Computed values

1. RuIrCo3 (Imm2): DFT-PBEsol lowest q = 0 optical phonon frequency ν_opt (minus sign if imaginary) 115.3 cm-1
2. PtSnS (Pca21): DFT-PBEsol lowest q = 0 optical phonon frequency ν_opt (minus sign if imaginary) 86.10 cm-1
3. CoNi3Cu2 (Pmn21): DFT-PBEsol lowest q = 0 optical phonon frequency ν_opt (minus sign if imaginary) 62.79 cm-1
4. Tl4CsI5 (Immm, #71): DFT-PBEsol lowest q = 0 optical phonon frequency ν_opt (minus sign if imaginary) 12.11 cm-1
5. ZnMgLi2N2 (R3m, #160): PET-OMat-S (machine-learned potential) lowest q = 0 optical phonon frequency ν_opt (minus sign if imaginary) 193.2 cm-1
6. Pt2Ni5 (C2/m): MEAM (force field) lowest q = 0 optical phonon frequency ν_opt (minus sign if imaginary) 111.0 cm-1
7. Pd2Pt5Mg (I4/mmm, #139): SevenNet-0 (machine-learned potential) lowest q = 0 optical phonon frequency ν_opt (minus sign if imaginary) 59.81 cm-1
8. AgBa2Si (R3m, #160): DFT-PBEsol lowest q = 0 optical phonon frequency ν_opt (minus sign if imaginary) 61.02 cm-1
9. Bi2MgBa (P4/nmm, #129): MACE-MPA-0 (machine-learned potential) lowest q = 0 optical phonon frequency ν_opt (minus sign if imaginary) -38.82 cm-1
10. Cu3Co2Ti3 (P-62m, #189): DFT-PBEsol lowest q = 0 optical phonon frequency ν_opt (minus sign if imaginary) 114.1 cm-1
11. Mn5Rh (P-62m): DFT-PBEsol lowest q = 0 optical phonon frequency ν_opt (minus sign if imaginary) 178.8 cm-1
12. Sb2OS2 (antimony oxysulfide) (Cmc2_1, #36): WC (remark: doubtful: it relaxed to a cell whose proportions differ from the given one's by over 8%) lowest q = 0 optical phonon frequency ν_opt (minus sign if imaginary) 50.46 cm-1
13. VB3 (C2/m): DFT-PBEsol lowest q = 0 optical phonon frequency ν_opt (minus sign if imaginary) 332.0 cm-1
14. PbSbO2I (Cmcm): MACE-MPA-0 (machine-learned potential) lowest q = 0 optical phonon frequency ν_opt (minus sign if imaginary) 37.38 cm-1
15. TaWMo4 (Cmmm): DFT-PBEsol lowest q = 0 optical phonon frequency ν_opt (minus sign if imaginary) 145.7 cm-1
16. NiIrY2 (Amm2, #38): MACE-MPA-0 (machine-learned potential) lowest q = 0 optical phonon frequency ν_opt (minus sign if imaginary) 98.52 cm-1
17. RaLi2GeSe4 (I-42m, #121): PET-MAD-S 1.6 (machine-learned potential) lowest q = 0 optical phonon frequency ν_opt (minus sign if imaginary) 51.10 cm-1
18. Mo5Ta2 (I4/mmm, #139): PET-MAD-S 1.6 (machine-learned potential) lowest q = 0 optical phonon frequency ν_opt (minus sign if imaginary) 71.98 cm-1
19. TcKRb2O4 (I-4, #82): DFT-PBEsol lowest q = 0 optical phonon frequency ν_opt (minus sign if imaginary) 50.69 cm-1
20. ZnPt7Si2 (I4/mmm, #139): MACE-MPA-0 (machine-learned potential) lowest q = 0 optical phonon frequency ν_opt (minus sign if imaginary) 50.54 cm-1
21. NiCaBa (P2_1/m, #11): DFT-PBEsol lowest q = 0 optical phonon frequency ν_opt (minus sign if imaginary) 51.16 cm-1
22. MoW2Ta (P4mm, #99): PET-OMat-S (machine-learned potential) lowest q = 0 optical phonon frequency ν_opt (minus sign if imaginary) 116.5 cm-1
23. InAgSeTe (Cc, #9): DFT-PBEsol lowest q = 0 optical phonon frequency ν_opt (minus sign if imaginary) 28.82 cm-1
24. FeBa3Sb2O6 (P-3m1, #164): MACE-MPA-0 (machine-learned potential) (remark: not the ground state) lowest q = 0 optical phonon frequency ν_opt (minus sign if imaginary) -73.74 cm-1